DFT (LDA) predicts that ZnCd3Te4 [P-4m2] has a volume of 31.4 Å³ per atom.

hybrid DFT (HSE06) predicts that LiZr5 [P4/mmm] has a density of states within about 0.2 eV of the Fermi level of 0.909 states/eV per atom.

vdW-DF3-opt1 gives SnAg2MgS4 [I-42m] a hole mass (harmonic mean over directions) of 0.255 m_e.

TM predicts that Bi2CaAg4 [R-3m] has a volume of 22.4 Å³ per atom.

mBEEF gives Pb3CdS3Se [Pmmm] a calculated band gap of 0.29 eV.

vdW-DF3-opt1 gives Zn4HgMg3Te8 [P3m1] a calculated smallest direct gap of 0.514 eV.

DFT (r2SCAN) predicts that Ni2PdRu [P4/mmm] (using the MnPdNi2 cell parameters) (remark: doubtful: the cells may be in different spin or electronic states, so their differences needn't come from the stated change) has a lowest optical phonon at the zone centre (negative if imaginary) of 131.8 cm⁻¹.

hybrid DFT (HSE06) predicts that L12 Pd3Au [Pm-3m] has a calculated band gap of 0.00 eV.

hybrid DFT (HSE06) predicts that AlWO4 [P21/c] has an energy of formation of -2.34 eV per atom.

hybrid DFT (HSE06) gives Cd2MgPClI2 [Pm] (remark: doubtful) a hole mass (harmonic mean over directions) of 0.469 m_e.

MS2 predicts that TaNbMoRh [F-43m] has a density of states within about 0.2 eV of the Fermi level of 0.965 states/eV per atom and a mean Fermi velocity of 3.577 10⁵ m/s.

DFT (r2SCAN) predicts that GaZnTiLi [Pmmm] has a volume of 15.0 Å³ per atom.

DFT-PBEsol predicts that In3NiAg [P3m1] has a lowest optical phonon at the zone centre (negative if imaginary) of 75.04 cm⁻¹, a resistivity from phonons at 300 K (in the basal plane) of 9.460 μΩ cm, a resistivity from phonons at 300 K (along c) of 14.44 μΩ cm, an electron-phonon coupling constant λ of 0.243 and an electrons' mean free path at 300 K of 15.90 nm.

r2SCAN0 gives MgS2 [Pa-3] a calculated band gap of 4.63 eV.

vdW-DF2 predicts that CuRu2W [Fm-3m] has a density of states within about 0.2 eV of the Fermi level of 1.046 states/eV per atom and a mean Fermi velocity of 3.260 10⁵ m/s.

rVV10 gives Ge2TiCl8 [C2/m] (remark: doubtful) a hole mass (harmonic mean over directions) of 0.698 m_e.

hybrid DFT (HSE06) predicts that LaSc2AlN4 [R3m] has a calculated band gap of 0.56 eV.

vdW-DF-cx predicts that ZnAu2Sr [R-3m] has a calculated band gap of 0.00 eV.

DFT (r2SCAN) predicts that ZrAuGe2 [P4/mmm] has a volume of 17.9 Å³ per atom.

DFT-PBEsol gives Sc4Au3In [R-3m] (+2% biaxial strain in the (10-10) plane) a density of states within about 0.2 eV of the Fermi level of 0.833 states/eV per atom, an energy relative to the unstrained cell of 7.469 meV/atom and a mean in-plane stress, positive in tension of 2.888 GPa.

DFT-PBEsol predicts that Zn3Be2Se4Te [R3m] ((11-20) in-plane biaxial strain of -2%) has an energy relative to the unstrained cell of 7.150 meV/atom and a mean in-plane stress, positive in tension of -2.734 GPa.

rev-vdW-DF2 predicts that AlIn2As3 [Cm] has a volume of 22.6 Å³ per atom.

DFT-PBEsol gives PbZnCu2Se4 [I-4] a volume of 23.4 Å³ per atom.

DFT-PBEsol gives NiVLa2O6 [R-3] (remark: not the ground state) a density of 6.978 g/cm³, a mean distance to the nearest neighbour of 2.018 Å, a lattice constant a of 5.527 Å, a lattice constant c of 13.05 Å and a mean distance from the V site to its 6 nearest neighbours of 1.911 Å.